DFT results

formula & symmetry & functional & remark & formation energy [eV atom⁻¹] \\
\hline
Hf8AlGaGe2B4 & Imm2 & DFT-r2SCAN & - & -0.55 \\
LiO2 & #61 & SCAN & doubtful: it includes the strain energy of another functional's geometry & -1.02 \\